crystal; functional; remark; forward activation barrier from the adsorbed reactant [eV]; transition-state energy relative to the gas-phase reactant [eV]
the reaction HCHO* → CH2* + O* on Al-terminated Al3Ta(110); optB88-vdW//rev-vdW-DF2; the same calculation in rev-vdW-DF2 missed its lab check; 0.22; -1.44